{"compound": "amorphous SiO2 with 4.1 OH/nm²", "system": "band of the bend of OH bonded to Si (mixed with the Si-O stretch of OH bonded to Si; motion of the slab's own bonds; one mode per cell) at the reacting site after the step O-H* + SiH2I2 → O-SiH2I* + HI, 1.5 nm² cell", "method": "r2SCAN+rVV10", "remark": "one small patch, and a learned potential made the glass; the product may have lower forms", "assigned motion's contribution to the vibrational band [%]": 41}